Calculated properties

[r2SCAN ΔSCF on r2SCAN+rVV10 geometries] (2×2)-O/Ru(0001) (0.25 ML, hcp hollow), surface Ru atom (bonded to 9 Ru, and to 2 O of the adsorbate; 1.3 Å below the adsorbate-free surface's top heavy atom) beside intact adsorbed RuO4, coverage 0.99 per nm² (remark: its lab check passed, but had no case like this; partly dissociated, with a bond stretched by over 18%; at best metastable, as a reacted form is lower): binding energy E_b of the ruthenium 3d5/2 level with respect to the Fermi energy after calibration to one experimental line = 279.84 eV, Ru 3d5/2 CLS relative to the substrate component = -0.16 eV, initial-state component of the Ru 3d5/2 binding energy shift with respect to the substrate line = -0.02 eV, Ru 3d5/2 final-state shift vs. the substrate line = -0.14 eV
[r2SCAN ΔSCF on r2SCAN+rVV10 geometries] pristine RuAl (110) facet, surface Ru atom (bonded to H, 6 Al and 4 Ru, and to S of the adsorbate; 0.2 Å above the adsorbate-free surface's top heavy atom) beside reacted MeSH (split into CH3S (on Ru) and H (on Ru)), coverage 1.00 per nm² (remark: its lab check passed, but had no case like this; its calibration, in a metal, may not carry over; other products may be lower): binding energy E_b of the ruthenium 3d5/2 level with respect to the Fermi energy after calibration to one experimental line = 279.12 eV